Q: What does r2SCAN meta-GGA give for an O atom (neighbours Zn at 1.94 Å (which has 4 O), Zn at 1.98 Å (4 O), Zn at 2.02 Å (5 O), Zn at 2.06 Å (4 O); 3.24 Å from the defect) at an O vacancy holding one H (charge -1; as H on metal; the missing O was bonded to 2 Ga and 1 Zn; nearest metals Ga at 1.9 Å, Zn at 2.5 Å, Ga at 2.9 Å, Ga at 3.1 Å and In at 3.6 Å) in amorphous form of InGaZnO4 (remark: such values missed their lab check; a learned potential made the glass; metals trap two of the electrons, and in HSE06 such forms are almost never as stable as charge +1; includes a lasting rearrangement of the glass; the sign means little, as η is near 1)?
A: The NQCC C_Q for ¹⁷O is 2.04 MHz and the asymmetry parameter of the nuclear quadrupole interaction is 0.91.